Task: estimate the PBEsol result for ordered Hf0.5Zr0.5O2 (P-4m2) (uniaxial [110] strain of +2%).
Answer: average strain perpendicular to the loading direction -0.367 %

Q: What does PBE give for Co3NiAl4 (R3) (-1% uniaxial strain along [11-20])?
A: The average strain perpendicular to the loading direction is 0.328 %.

Task: estimate the PBEsol result for In3As2Sb (P3m1) (uniaxial [11-20] strain of +1.5%).
Answer: average strain perpendicular to the loading direction -0.460 %

Task: estimate the PBEsol result for Sc2AlGaN4 (P3m1) (-1.2% uniaxial strain along [1-100]).
Answer: average strain perpendicular to the loading direction 0.444 %

Task: estimate the PBEsol result for Sr4PtO6 (R-3c) (uniaxial [1-100] strain of -1%).
Answer: average strain perpendicular to the loading direction 0.293 %

Q: What does PBEsol give for ZrAgGe (I4/mmm) (uniaxial [110] strain of +1%)?
A: The average strain perpendicular to the loading direction is -0.175 %.

Q: What does PBE+D3(BJ) give for ordered In0.75Ga0.25Se (P3m1) (uniaxial [11-20] strain of -2%)?
A: The average strain perpendicular to the loading direction is 0.477 %.

Q: What does PBEsol give for C14 TiMn2 (uniaxial [1-100] strain of -1.5%)?
A: The average strain perpendicular to the loading direction is 0.589 %.